| compound | symmetry | theory | result |
|---|---|---|---|
| Sc6NiSi2 | P-62m | r²SCAN | average Bader volume per Sc atom 13.4 Å³; average Bader volume per Ni atom 32.1 Å³; average Bader volume per Si atom 33.0 Å³ |
| CeCrCsO₄ | Imma, orthorhombic | HSE06 | calculated direct gap E_g^dir 2.43 eV |
| Al₂AuCaPt | P4/nmm, tetragonal | r²SCAN | interband ε_2 at 3 eV 4.5; interband ε_2 at 5 eV 6.2 |
| F₃GaH₃N | Aem2, orthorhombic | r²SCAN+rVV10 | occupation n_4s per Ga atom 0.5; mean energy of the filled gallium 4s states measured from the valence band edge -5.24 eV; occupation n_4p per Ga atom 0.6; mean energy of the filled gallium 4p states measured from the valence band edge -3.07 eV; occupation n_2p per N atom 4.3; mean energy of the filled nitrogen 2p states measured from the valence band edge -3.46 eV |
| C₁₆H₁₈N₄S₂ | P2₁/c, monoclinic | r²SCAN+rVV10 | electron DOS effective mass 9.1 m_0; effective density of states in the conduction band at 300 K 6.9e+20 cm^-3; energy separation between the two lowest conduction bands 0.00 eV; density of states effective mass of holes 23 m_0; N_v at 300 K 2.8e+21 cm^-3; energy spacing of the two uppermost valence bands 0.00 eV |
| BaIn₆Rh | P4/mmm, tetragonal | r²SCAN | enthalpy of formation -0.46 eV per atom |
| HfMnC | P-62m | r²SCAN | calculated VBM–CBM gap 0.00 eV |
| Ga₃MnNi₁₂ | P4/mmm, tetragonal | r²SCAN | net spin moment 0.52 μB per atom |
| FrK5I6 | C2/m | r²SCAN+rVV10 | enthalpy of formation -1.68 eV per atom |
| BC₂Nb₄ | Cmcm, orthorhombic | r²SCAN | enthalpy of formation -0.66 eV per atom |
| anti-Ruddlesden-Popper OSb₂Sr₄ | - | r²SCAN+rVV10 | energy spacing of the two uppermost valence bands 0.00 eV |
| RbK2YV2O8 | P-3m1 | r²SCAN | m_e* 1.80 m_0 |
| Ba₈Bi₃Sb₂ | Cmmm, orthorhombic | r²SCAN+rVV10 | density of states at the Fermi energy including spin-orbit interaction 0.23 per eV per atom |
| Br₁₂HgNi₅ | C2/m, monoclinic | r²SCAN+U+rVV10 | net spin moment 0.11 μB per atom |
| BaCr₂O₈Tl₂ | R-3m, rhombohedral | HSE06 | calculated VBM–CBM gap 3.55 eV |
| BiO₄Pd₂ | I4₁/a, tetragonal | r²SCAN | density of states at the Fermi energy including spin-orbit interaction 0.49 per eV per atom |